Formula, Symmetry, System, Method, Remark, Result
α-quartz SiO2(0001) with 9.7 geminal silanols per nm², -, "etch step (*O)2Si(OH)2 + H2O(g) + NH3(g) → (*O)Si(OH)3 + *OH + NH3(g) (H2O breaking the Si-O back bond, with NH3 as the proton's relay), 1.44 nm² cell", HSE06-D3(BJ)//r2SCAN+rVV10 with a ωB97M-V cluster correction, r2SCAN+rVV10 missed its lab check on barriers; a better way to the gas may need less, "ΔE_overall (maximum of later-state minus earlier-state energy, incl. desorption) 1.67 eV"
amorphous silicon oxycarbide with 9% C and no H (modelled as Si42C10O64), -, "one NO molecule, at one cell's lowest site, centred 3.04 Å from the nearest atom of the undisturbed glass, closest contact N to O 2.99 Å", rev-vdW-DF2 on r2SCAN+rVV10 geometries, not checked against measurements; the glass is a bond-switching model; the search can miss sites where the gas takes an electron or reacts, "solution energy E_sol (gas-phase reference, negative = bound) -0.33 eV"
surface decomposition of AlH(CH3)I* to AlH(CH3)* + I* on the Al termination of Al3Ta(110), -, -, harmonic transition-state theory on RPBE//rev-vdW-DF2, -, "log10(kf/s⁻¹) at 200 °C 8.2; log10(kf/s⁻¹) at 300 °C 8.9; log10(kf/s⁻¹) at 400 °C 9.3; log₁₀(k_−1/s⁻¹), reverse step, per site with θ = 1 for each reacting adsorbate, T = 300 °C 10.2; log₁₀ of the surface reaction probability per collision from the gas phase at 300 °C 0.0"
wurtzite GaN, No. 186, "Ru replacing Ga (Ru_{Ga}), μ_tot(q = 0) = 3 μB, μ_tot(q = -1) = 4 μB, q = 0 in a metastable atomic configuration", HISS + one-dimensional multiphonon theory with HSE06 coupling, "a lower electronic state was found; the spin is unsure; from an extrapolated curve; other routes probably dominate; such values missed their lab check badly, and real capture can be far faster", hole capture cross section by direct multiphonon emission at 300 K for the defect in charge state -1 1.3e-24 cm²
Y2Ir3Si5, Ibam, "r2SCAN structure, axes c < a < b", r2SCAN + Boltzmann transport with a constant mean free path, not checked against measurements, "Δρ⊥/ρ0 (orbital, averaged over three axes, Bλ = 100 T·nm) 4.2 %; Δρ⊥/ρ0 (orbital, averaged over three axes, Bλ = 1000 T·nm) 88 %; longitudinal orbital MR ratio [ρ(B) − ρ(0)]/ρ(0) at Bℓ = 100 T nm, three-axis mean 2.1 %; longitudinal orbital MR ratio [ρ(B) − ρ(0)]/ρ(0) at Bℓ = 1000 T nm, three-axis mean 28 %"
oxygen interstitial defect in amorphous In-Ga-Zn oxide of metal composition In:Ga:Zn = 2:3:1, -, "local structure when q = 0: peroxide unit, one O bound to Ga/In/In at 1.97/2.33/2.58 Å, the other to In/In at 2.29/2.43 Å", HSE06 (relaxed in HSE06), "a learned potential made the glass; not checked against measurements, and a related check on crystals missed; one site in one model", charge-state transition level (0/-) under the CBM 0.97 eV; charge-state transition level (-/2-) under the CBM 1.57 eV; charge-state transition level (0/2-) referenced to the VBM 1.63 eV; charge-state transition level (0/-) referenced to the VBM 1.93 eV; charge-state transition level (-/2-) referenced to the VBM 1.33 eV
w-AlN, -, "Ge replacing Al (Ge_{Al}), charge 0, spin 1/2, about Cs symmetry, nucleus: N with 3 Al at 1.86 to 1.89 Å and 1 Ge at 2.00 Å, 2.0 Å from the atom with the most spin", DFT-HSE06, this charge is never the stable one, ¹⁴N isotropic hyperfine coupling constant 74.0 MHz; dipolar hyperfine coupling T of ¹⁴N (A∥ = A_iso + 2T) 5.54 MHz; ¹⁴N nuclear quadrupole coupling constant 1.44 MHz; EFG asymmetry parameter η 0.30; N↑ − N↓ in the atom's Voronoi cell 0.131 electrons; PAW-sphere s spin population of the atom 0.024 electrons
"near-interface regular oxygen atom, a-HfO2 on a-In2O3", -, "0.0 Å into the amorphous HfO2 from interface 1, total charge +1, reaction: O-H → H on another O, sought towards the channel's middle", HISS + transition-state theory with a kT/h prefactor, one path at one site in one model; not checked against measurements, zero-point-corrected log10 of the reverse reaction rate in s⁻¹ at 125 °C 2.2; zero-point-corrected log10 of the reverse reaction rate in s⁻¹ at 400 °C 6.8
"Mo(CO)6 on hydroxylated rutile SnO2(110) (4.7 terminal OH, 4.7 bridging OH per nm²)", -, 0.78 intact molecules per nm², r2SCAN+rVV10, not checked against measurements; depends on the slab's thickness, binding energy to the surface (negative if bound) -0.45 eV
AlSb, No. 216, "Mg replacing Al (Mg_{Al}), dopant-favourable growth limit, (Δμ_Mg, Δμ_Al) = (-0.82, -0.48) eV with respect to the elements", r2SCAN+rVV10 with HSE06 band edges, not checked against measurements, "defect formation energy ΔHD,q (q = -1, EF = EV) 1.17 eV; formation energy with the Fermi level at midgap 0.30 eV"
C + Na system (two neutral atoms in free space), -, lowest-lying electronic state obtained, scalar-relativistic r2SCAN, -, energy of the next electron configuration found above the lowest at 1.2 Å separation 0.82 eV; energy of the next electron configuration found above the lowest at 1.3 Å separation 0.40 eV; energy of the next electron configuration found above the lowest at 1.4 Å separation 0.21 eV; energy of the next electron configuration found above the lowest at 1.5 Å separation 0.81 eV
otherwise saturated H/Si(110) surface, -, "reaction Si2Cl6(g) → SiCl3* + SiCl3* (dissociative adsorption) at two bonded surface atoms (bare Si and bare Si), lateral cell size 1.25 nm²", RPBE//r2SCAN+rVV10, not checked against measurements, reaction energy relative to the separated reactants 0.00 eV